Within transition-state theory on HSE06-D3(BJ)//r2SCAN+rVV10, the reaction O-H* + SiF4 → O-SiF3* + HF (first ligand exchange) on hydroxylated α-cristobalite SiO2(101) (single silanols, 4.9 OH/nm²) (periodic cell with a 1.63 nm² cross section) (remark: r2SCAN+rVV10 missed its lab check on barriers) is found to have a base-10 logarithm of the forward reaction rate constant (s⁻¹) from the adsorbed complex at 300 °C of 4.0 and a base-10 logarithm of the forward reaction rate constant (s⁻¹) from the adsorbed complex at 400 °C of 5.0.
Within transition-state theory on HSE06-D3(BJ)//r2SCAN+rVV10 with a ωB97M-V cluster correction, the reaction N-H* + AlH3(NMe3) → N-AlH2(NMe3)* + H2 (first ligand exchange) on (0001) surface of β-Si3N4 covered with NH2 (6.0 nm⁻²) and NH (6.0 nm⁻²) (periodic cell with a 1.50 nm² cross section) (remark: r2SCAN+rVV10 missed its lab check on barriers) is found to have a base-10 logarithm of the forward reaction rate constant (s⁻¹) from the adsorbed complex at 100 °C of -2.0, a base-10 logarithm of the forward reaction rate constant (s⁻¹) from the adsorbed complex at 200 °C of 1.1, a base-10 logarithm of the forward reaction rate constant (s⁻¹) from the adsorbed complex at 300 °C of 3.2 and a base-10 logarithm of the forward reaction rate constant (s⁻¹) from the adsorbed complex at 400 °C of 4.6.
Within transition-state theory on HSE06-D3(BJ)//r2SCAN+rVV10, the etch step I(g) → I (on its neighbour Ge), with the surface's Ge-Ge (the named bond) parted, which frees GeI3 (the first reaction of I• near the Ge-Ge back bond of (*Ge)GeI3) on Ge(111) covered by 1 ML H (one per top Ge atom) (lateral cell area of 1.25 nm²) (remark: this method missed its lab check on barriers; a barrierless path may exist; a lower path may exist; another bond may react more easily; semilocal DFT tends to lower or remove radicals' barriers) is found to have a log10 of the surface reaction rate constant in s⁻¹ at 25 °C, from the adsorbed state of -1.2, a log10 of the surface reaction rate constant in s⁻¹ at 250 °C, from the adsorbed state of 4.7 and a log10 of the surface reaction rate constant in s⁻¹ at 600 °C, from the adsorbed state of 7.9.